Hg2GaCl5 (P2/c) by r2SCAN+rVV10 -> magnetic moment per atom 0.00 μB per atom
MgZnBe2Te4 (I-4) by r²SCAN -> magnetic moment per atom 0.00 μB per atom
Mg2Ni20GeB6 (Fm-3m) by r²SCAN -> magnetic moment per atom 0.00 μB per atom
La2AgSn3 (P3m1) by r²SCAN -> magnetic moment per atom 0.00 μB per atom
SiSe4 (I-42d) by r2SCAN+rVV10 -> magnetic moment per atom 0.00 μB per atom
Cs2HgGe4Te8 (I-42m) by r2SCAN+rVV10 -> magnetic moment per atom 0.00 μB per atom
Mg3NiO4 (Pm-3m) by r2SCAN+U -> magnetic moment per atom 0.00 μB per atom
KAuAl2Te4 (I41/acd) by r²SCAN -> magnetic moment per atom 0.00 μB per atom
BaAlSi (P4/nmm) by rev-vdW-DF2 -> magnetic moment per atom 0.00 μB per atom
MgTeO4 (Cmmm) by HSE -> magnetic moment per atom 0.00 μB per atom
WO3 (P4/nmm) by r2SCAN+rVV10 -> magnetic moment per atom 0.00 μB per atom
cinnabar (HgS) by r²SCAN -> magnetic moment per atom 0.00 μB per atom
Pb2MgS3 (P4/mmm) by r2SCAN+rVV10 -> magnetic moment per atom 0.00 μB per atom
ZrHgTl6 (P4mm) by r²SCAN -> magnetic moment per atom 0.00 μB per atom
RuTeSe (P213) by r2SCAN+rVV10 -> magnetic moment per atom 0.00 μB per atom
K2HfO3 (Cmc21) by r2SCAN0 -> magnetic moment per atom 0.00 μB per atom